{"compound": "HfS4Sn", "space_group": "No. 164", "method": "HSE06+D3(BJ)", "calculated minimum direct energy gap [eV]": 2.568}
{"compound": "InAlPAs", "space_group": "Pmm2", "method": "DFT-PBEsol", "minimum optical phonon frequency ω_min at the Γ point (imaginary modes negative) [cm⁻¹]": 76.16}
{"compound": "Ga4PAsSb2", "space_group": "Amm2", "system": "at 1 GPa", "method": "TM", "remark": "doubtful: the cell isn't fully relaxed", "median of the optical transition energies [eV]": 3.568}
{"compound": "Co3FePd3", "space_group": "No. 44", "system": "P = 8 GPa", "method": "DFT-r2SCAN", "remark": "doubtful: the cell's symmetry or starting geometry may have kept it from a lower structure", "V/N [Å^3/atom]": 12.5}
{"compound": "AuGeSm", "space_group": "No. 36", "system": "-3% biaxial (0001) strain at constant perpendicular cell length", "method": "SevenNet-0 (machine-learned potential)", "elastic strain energy [meV/atom]": 30.64, "average of the two in-plane principal stresses (tension taken as positive) [GPa]": -8.010}
{"compound": "CdNa4Sn2Zn", "space_group": "No. 12", "method": "MACE-MPA-0 (machine-learned potential)", "remark": "without LO-TO splitting", "highest-frequency Γ mode without LO–TO splitting [cm⁻¹]": 204}
{"compound": "AlGaMn", "space_group": "No. 131", "method": "DFT-PBEsol", "formation energy [eV/atom]": -0.19}
{"compound": "H6NO2Sb", "space_group": "No. 65", "method": "DFT (LDA)", "average DOS within approximately ±0.2 eV of the Fermi level [states/eV per atom]": 0.552}
{"compound": "IrSb3Se3S5", "space_group": "Cm", "method": "rev-vdW-DF2", "V/N [Å^3/atom]": 23.4}
{"compound": "Ge2MgO5", "space_group": "No. 63", "method": "rigid-ion Morse (force field)", "V/N [Å^3/atom]": 10.8}
{"compound": "O5V2", "space_group": "No. 2", "method": "HSE06+D3", "remark": "doubtful", "conduction-band effective mass [mₑ]": 1.81}
{"compound": "Cu2MgN4W", "space_group": "No. 121", "system": "uniaxial strain ε = -1.5% along [100]", "method": "DFT-r2SCAN", "unit-cell edge length c [Å]": 8.992, "density [g/cm3]": 6.793, "average nearest-neighbour interatomic distance [Å]": 1.930, "shortest N–neighbor distance in the first coordination shell [Å]": 1.878, "maximum first-shell bond length around nitrogen [Å]": 2.058, "mean strain normal to the load axis [%]": 0.636}